Simulation summary

YFe2SiP (I4mm)
functional: r²SCAN+SOC
DOS within ~0.2 eV of E_F: 0.485 states/eV per atom

LaPdZnGe2 (I-4m2)
functional: r2SCAN meta-GGA
DOS within ~0.2 eV of E_F: 0.243 states/eV per atom
direction-averaged Drude plasma frequency: 4.146 eV
in-plane Drude plasma frequency: 4.348 eV
intraband plasma frequency ω_p (E ∥ c): 3.710 eV
bulk resistivity × MFP, directional mean: 21.41 10⁻¹⁶ Ω m²
basal-plane ρλ: 20.61 10⁻¹⁶ Ω m²

Sc4Zn3Al (R-3m)
functional: optPBE-vdW
DOS within ~0.2 eV of E_F: 0.838 states/eV per atom

CoB (Pnma), +1.6% biaxial (001) strain at constant perpendicular cell length
functional: r²SCAN+rVV10
DOS within ~0.2 eV of E_F: 0.220 states/eV per atom
E_strain: 8.425 meV atom⁻¹
mean in-plane normal stress in the tension-positive convention: 10.79 GPa

Pd3Cu (Pm-3m)
functional: vdW-DF2
DOS within ~0.2 eV of E_F: 1.158 states/eV per atom
Voigt–Reuss–Hill shear modulus: 31.31 GPa
Young's modulus (Voigt–Reuss–Hill average): 86.26 GPa
C11: 140.9 GPa
C12: 105.7 GPa
C44: 46.04 GPa

Ni4Au (R-3m), P = 6 GPa
functional: DFT (PBEsol)
DOS within ~0.2 eV of E_F: 1.492 states/eV per atom
spin polarization around the Fermi energy: -75.51 %
largest atomic spin magnetic moment: 0.677 Bohr magnetons

Sc3Pt2Ga (P4/mmm)
functional: DFT (PBEsol)
DOS within ~0.2 eV of E_F: 0.528 states/eV per atom
Voigt–Reuss–Hill shear modulus: 47.75 GPa
Young's modulus (Voigt–Reuss–Hill average): 126.8 GPa
C11: 171.1 GPa
C12: 119.1 GPa
C13: 93.92 GPa

BaZnGa (P-6m2)
functional: DFT (PBEsol)
DOS within ~0.2 eV of E_F: 0.917 states/eV per atom
average Fermi velocity: 3.642 10⁵ m/s
Voigt–Reuss–Hill shear modulus: 14.46 GPa
Young's modulus (Voigt–Reuss–Hill average): 38.54 GPa
C11: 63.10 GPa
C12: 35.63 GPa

LaHg3Al (I4mm), biaxial ε_∥ = -0.5%, (001) plane
functional: v2-sregTM
DOS within ~0.2 eV of E_F: 0.419 states/eV per atom

Y2C (P-3m1)
functional: r²SCAN+D3(BJ)-ATM
DOS within ~0.2 eV of E_F: 0.855 states/eV per atom
average Fermi velocity: 2.304 10⁵ m/s
direction-averaged Drude plasma frequency: 2.573 eV
in-plane Drude plasma frequency: 2.790 eV
intraband plasma frequency ω_p (E ∥ c): 2.071 eV
bulk resistivity × MFP, directional mean: 19.29 10⁻¹⁶ Ω m²

TaRu5Si4 (P4/mmm)
functional: HSE06 hybrid DFT
remark: doubtful
DOS within ~0.2 eV of E_F: 0.296 states/eV per atom

VGeAs (I4mm), on the lattice of NbGeAs
functional: r²SCAN+SOC
DOS within ~0.2 eV of E_F: 0.600 states/eV per atom
average Fermi velocity: 3.020 10⁵ m/s

BaAl2AgSi (I4mm)
functional: WC
DOS within ~0.2 eV of E_F: 0.302 states/eV per atom

AgNi7 (P4/mmm), fixed AgCu7 cell
functional: vdW-DF-cx
DOS within ~0.2 eV of E_F: 1.672 states/eV per atom
spin polarization around the Fermi energy: -76.78 %
largest atomic spin magnetic moment: 0.639 Bohr magnetons

TaNb2Al (P4/mmm)
functional: MS0
DOS within ~0.2 eV of E_F: 0.632 states/eV per atom

SrPtGe3 (I4mm)
functional: DFT (PBEsol)
DOS within ~0.2 eV of E_F: 0.324 states/eV per atom
direction-averaged Drude plasma frequency: 4.726 eV
in-plane Drude plasma frequency: 5.000 eV
intraband plasma frequency ω_p (E ∥ c): 4.124 eV
bulk resistivity × MFP, directional mean: 17.59 10⁻¹⁶ Ω m²
basal-plane ρλ: 16.37 10⁻¹⁶ Ω m²

Sr2Ag3In (Cm), fixed Ba2Ag3In cell
functional: r2SCAN meta-GGA
DOS within ~0.2 eV of E_F: 0.561 states/eV per atom
direction-averaged Drude plasma frequency: 3.107 eV
bulk resistivity × MFP, directional mean: 23.43 10⁻¹⁶ Ω m²

Y2TiRh3 (P4/mmm)
functional: SCAN+rVV10
DOS within ~0.2 eV of E_F: 0.575 states/eV per atom

Zn5SnSi (P4/mmm)
functional: DFT (PBEsol)
DOS within ~0.2 eV of E_F: 0.300 states/eV per atom

LaPdAu2 (R3m)
functional: r²SCAN+D3(BJ)-ATM
DOS within ~0.2 eV of E_F: 0.398 states/eV per atom
average Fermi velocity: 5.415 10⁵ m/s

LaAuGa2 (R-3m), biaxial ε_∥ = +1.5%, (0001) plane
functional: WC
DOS within ~0.2 eV of E_F: 0.476 states/eV per atom
average Fermi velocity: 5.470 10⁵ m/s

ScW (P4/nmm), fixed TiW cell
functional: optB88-vdW
DOS within ~0.2 eV of E_F: 0.813 states/eV per atom
average Fermi velocity: 3.851 10⁵ m/s

LaAl (P6_3/mmc), fixed SrAl cell
functional: r2SCAN meta-GGA
DOS within ~0.2 eV of E_F: 1.455 states/eV per atom

ScCo2Zr (Fm-3m)
functional: v2-sregTM
DOS within ~0.2 eV of E_F: 0.441 states/eV per atom
average Fermi velocity: 4.990 10⁵ m/s
spin polarization around the Fermi energy: 52.61 %
largest atomic spin magnetic moment: 0.976 Bohr magnetons